Task: estimate the r2SCAN+U result for HfVO4 (C2/m, no. 12).
Answer: modulus of rigidity (G) 53 GPa and modulus of elasticity in tension 143 GPa